Calculated properties

Task: estimate the r²SCAN+rVV10 result for Zn(NH3)2Se4 (space group P2_1).
Answer: mean atoms-in-molecules (AIM) basin volume for Zn 13.1 Å3, mean atoms-in-molecules (AIM) basin volume for N 15.4 Å3, mean atoms-in-molecules (AIM) basin volume for H 3.7 Å3 and mean atoms-in-molecules (AIM) basin volume for Se 30.8 Å3